Crystal  Symmetry  Functional  Remark  Formation energy [eV/atom]  experiment
Pb₄SSe₂Te  R3m  DFT (LDA)  doubtful: it includes the strain energy of another functional's geometry  -0.48  -
CaAg₂SiSe₂S₂  C2  DFT-PBEsol  -  -0.75  -
Sr₂Mn₂OSe₂F₂  I4/mmm  DFT-HSE06  -  -2.52  -
CaHfCu₄Al₂  P-6m2  DFT-PBEsol  -  -0.27  -
InGaAl₂P₄  Amm2  DFT-r2SCAN  -  -0.58  -
Bi₂Se₃  P-3m1  r²SCAN+D4  -  -0.44  Bi2Se3 (R-3m): formation enthalpy -33.9 kcal/mol (298 K, vapour pressure)
Mo₂SnS₆  P-3m1  DFT-PBEsol  doubtful: it includes the strain energy of another functional's geometry  -0.51  -
Ti2Ni5Pd  C222  DFT (LDA)  -  -0.48  -
RuNiCu₂Al₄  Pmmm  DFT-PBEsol  -  -0.48  -
Sn2ReMoS8  P3m1  r²SCAN+rVV10  -  -0.43  -
AlB2-type VB₂  -  DFT-r2SCAN  -  -0.78  formation enthalpy -203.8 kJ/mol (298.15 K)
Nb2Ge  P-62m  WC  doubtful: it includes the strain energy of another functional's geometry  -0.37  -
MoPt  Amm2  AM05  doubtful: it includes the strain energy of another functional's geometry  -0.28  -
Pb₂HgS₂Se  P-3m1  PET-OMAD-S (machine-learned potential)  -  -0.37  -
Zr₃W₃Ge₂Si  P-62m  SCAN  doubtful: it includes the strain energy of another functional's geometry  -0.48  -
Nb₂Zn  I4/mcm  r²SCAN+D3(BJ)-ATM  -  0.00  -
ZrTi₃C₄  Pm-3m  optB88-vdW  -  -0.94  -
LaMgAg2In2  P-3m1  DFT-HSE06  -  -0.37  -
ZrTaC  P2₁/m  DFT-HSE06  -  -0.70  -
Pd3SeS5  P3m1  r²SCAN+D3(BJ)  -  -0.32  -
Ba₂Zn₃  Immm  BLYP  doubtful: it includes the strain energy of another functional's geometry  -0.28  -
Na2AlI3  Immm  DFT (LDA)  -  -1.13  -
Al₅As₃Se₃  Pmm2  DFT-PBEsol  -  -0.60  -
ZrHf₂S₂Se₄  P3m1  PET-OMat-S+D3(BJ) (machine-learned potential)  -  -1.46  -
NbIrGe  P-6m2  rSCAN  -  -0.59  -
delafossite YCuO₂  R-3m  DFT-PBEsol  -  -2.45  -
TiCo₄Ag₃  I4/mmm  SOGGA  -  0.26  -
In3GaP2Sb2  C2/m  DFT-r2SCAN  -  -0.01  -
In₃GaGe₄O₁₄  R-3m  rev-vdW-DF2  doubtful: it includes the strain energy of another functional's geometry  -1.75  -
Ta₃Ru  P4/mmm  DFT-PBEsol  -  -0.26  -
SrVAsO₆  P312  DFT-PBEsol  -  -2.21  -
ZnPbAsSb  Cc  DFT-r2SCAN  -  -0.07  -